Simulation summary

crystal  case  functional  remark  result
(001)-oriented monoclinic HfO2 after surface hydroxylation (7.6 × 10¹⁴ OH/cm² in bridging sites)  surface Hf atom (bonded to 6 O, and to O of the adsorbate; 1.2 Å below the adsorbate-free surface's top heavy atom) beside intact adsorbed N2O, θ = 0.95 nm⁻²  r2SCAN ΔSCF on r2SCAN+rVV10 geometries  its lab check passed, but had no case like this; its calibration, in a metal, may not carry over; less sure for a transition metal in a compound  Hf 4f7/2 core ionization energy (relative to the vacuum level of the surface with no adsorbate, calibrated using one experimental peak) 21.47 eV
Ru(0001), with a full layer of H in fcc hollows  Hf atom (in a molecule with no bond to the surface; bonded to 4 I) of intact adsorbed HfI4, coverage 0.99 per nm²  PBEsol ΔSCF on r2SCAN+rVV10 geometries  its lab check passed, but had no case like this; its calibration, in a metal, may not carry over; a charge-transfer final state, so the main line may lie higher; less sure for a transition metal in a compound  Hf 4f7/2 BE (vs. EF, one-point calibration to experiment) 16.28 eV
OH-terminated amorphous InGaZnO4 (6.9 OH nm⁻²)  Hf atom (in C6H16HfN2; bonded to 2 N, and to 3 O of the surface) of the adsorbed product of the step O-H* + O-Hf(NEtMe)3* → (O)2Hf(NEtMe)2* + HNEtMe (earlier: Hf(NEtMe)4 binds at O-H and loses NEtMe as HNEtMe), θ = 0.86 nm⁻²  r2SCAN ΔSCF on r2SCAN+rVV10 geometries  its lab check passed, but had no case like this; one small patch, and a learned potential made the glass; the surface is metastable, as it has a lower form; its calibration, in a metal, may not carry over; the product may have lower forms; less sure for a transition metal in a compound  Hf 4f7/2 core ionization energy (relative to the vacuum level of the surface with no adsorbate, calibrated using one experimental peak) 20.68 eV